Simulation summary

A Ga atom (neighbours O at 1.79, 1.83, 1.86 and 1.94 Å; nearest metal Ga at 2.89 Å; 1.94 Å from the defect) at an O vacancy (charge +2; the missing O was bonded to 3 Ga; nearest metals Ga at 1.9 Å, Ga at 2.1 Å, Ga at 2.4 Å, Ga at 3.5 Å and Ga at 3.5 Å) in a-Ga2O3 was studied in LAK ΔSCF on r2SCAN geometries (remark: not checked against measurements; a learned potential made the glass; without the cell's charged background, about 0.2 eV higher per unit of positive charge), where its Ga 2p XPS binding energy shift vs. the mean over Ga atoms in the defect-free film equals -0.02 eV.

A Ga atom (neighbours O at 1.84, 1.92, 1.95 and 2.11 Å; H at 1.66 Å; nearest metal Ga at 2.86 Å; 1.66 Å from the defect) at interstitial H (charge -1; as H on metal; nearest metals Ga at 1.7 Å, Zn at 1.9 Å, Ga at 2.5 Å, Ga at 2.6 Å and Ga at 3.2 Å) in amorphous indium gallium zinc oxide with an atomic ratio of In:Ga:Zn = 1:4:1 was studied in r2SCAN ΔSCF (remark: not checked against measurements; a learned potential made the glass; usually not the lowest form at this charge; without the cell's charged background, about 0.2 eV higher per unit of positive charge), where its Ga 2p XPS binding energy shift vs. the mean over Ga atoms in the defect-free film equals -0.55 eV.

Within LAK ΔSCF on r2SCAN geometries, a Ga atom (with a share of the trapped electrons; neighbours O at 1.87, 1.99, 2.02 and 2.02 Å; nearest metal In at 2.96 Å; 1.79 Å from the defect) at an O vacancy (charge 0; the missing O was bonded to 3 In and 1 Ga; nearest metals Ga at 1.8 Å, In at 2.0 Å, In at 2.0 Å, In at 2.8 Å and In at 3.6 Å) in amorphous In-Ga oxide (In:Ga = 1:2) (remark: not checked against measurements; a learned potential made the glass) is found to have a Ga 2p XPS binding energy shift vs. the mean over Ga atoms in the defect-free film of -0.06 eV.

Within PBEsol ΔSCF on HSE06 geometries, a Ga atom (bonded to 4 O at 1.77 to 1.94 Å; 2.7 Å from the defect's centre; 0.5 Å into the amorphous InGaZnO4 from the interface) at an O vacancy (charge +2; 0.2 Å into the amorphous InGaZnO4 from the interface) in a stack of a-Al2O3/a-InGaZnO4 stack (remark: atoms' shifts narrowly missed their lab check; one small model of the interface; includes a wider rearrangement of the stack; not converged with the cell's size) is found to have a ΔBE(Ga 2p) vs. the interior mean of defect-free amorphous InGaZnO4 of 0.72 eV and a ΔE_init(Ga 2p) relative to the mean binding energy inside defect-free a-InGaZnO4 of 0.57 eV.

A Ga atom (bonded to 2 O at 1.84 to 1.97 Å and 2 N at 1.94 to 1.95 Å; 2.1 Å from the defect's centre; 0.3 Å into the GaN from the interface at the Ga face (0001) of GaN) at interstitial H (charge +1; 1.3 Å into the GaN from the interface at the Ga face (0001) of GaN) in a stack of Al2O3 layer on the (0001) surface of GaN was studied in HSE06 ΔSCF (remark: atoms' shifts narrowly missed their lab check; one small model of the interface; the glass has partly ordered), where its Ga 2p BE shift vs. the same atom without the defect equals 1.01 eV.

A Ga atom (with a share of the trapped electrons; neighbours O at 1.87, 1.93 and 1.97 Å; nearest metal Ga at 2.58 Å; 2.96 Å from the defect) at interstitial H (charge -1; as a hydroxyl; nearest metals Zn at 2.6 Å, Ga at 2.6 Å, Zn at 2.7 Å, Zn at 2.8 Å and Ga at 2.9 Å) in Ga-Zn-O in the amorphous phase (Ga:Zn at. ratio 1:1) was studied in r2SCAN ΔSCF (remark: not checked against measurements; a learned potential made the glass; metals trap two of the electrons; without the cell's charged background, about 0.2 eV higher per unit of positive charge), where its Ga 2p XPS binding energy shift vs. the mean over Ga atoms in the defect-free film equals -0.32 eV.